compound; symmetry; method; result
K3SnSe3; No. 14; r2SCAN+rVV10; bulk elastic modulus 20 GPa
La6FeSn2; No. 225; r2SCAN; ΔE_f -0.47 eV/atom
Sc2InP; No. 166; r2SCAN; "EFG V_zz (Sc) 0.48 ×10²¹ V/m²; η of the EFG at Sc 0.00; magnitude of e²qQ/h at the Sc site 2.53 MHz; highest-frequency Sc NQR line 0.542 MHz; EFG V_zz (In) -26.8 ×10²¹ V/m²; η of the EFG at In 0.00"
Ni15PtGe4; No. 123; r2SCAN; average volume per atom 11.2 A^3/atom